DFT results

AgBi$_{3}$S$_{5}$ (space group C2/m); DFT-LDA; net magnetic moment 0.00 μB per atom
NaScP2Se6 (space group R3); DFT (r2SCAN); net magnetic moment 0.00 μB per atom
TaNi$_{3}$Ga$_{2}$ (space group P$\bar{3}$m1); DFT (r2SCAN); net magnetic moment 0.00 μB per atom
Cs$_{2}$RbLaF$_{6}$ (space group Fm$\bar{3}$m); DFT (PBE); net magnetic moment 0.00 μB per atom
HgP2 (space group P63mc); optB86b-vdW; net magnetic moment 0.00 μB per atom
NiTeCl (space group P4$_{2}$/mmc); DFT (r2SCAN) (remark: the magnetic order is undecided); net magnetic moment 0.00 μB per atom
RbVWBr$_{6}$ (space group P312); r²SCAN+U+rVV10 (remark: the magnetic order is undecided); net magnetic moment 0.67 μB per atom
Ti$_{3}$GaB$_{2}$ (space group Pmmm); DFT (PBE); net magnetic moment 0.00 μB per atom
WCl$_{4}$ (space group Fdd2); DFT (r2SCAN); net magnetic moment 0.00 μB per atom
Ba$_{2}$Ge (space group Pnma); r²SCAN+rVV10; net magnetic moment 0.00 μB per atom
BaWO$_{3}$Br$_{2}$ (space group Imm2); r²SCAN+rVV10; net magnetic moment 0.00 μB per atom
Rb$_{2}$PdBr$_{5}$ (space group I4/mmm); HSEsol; net magnetic moment 0.00 μB per atom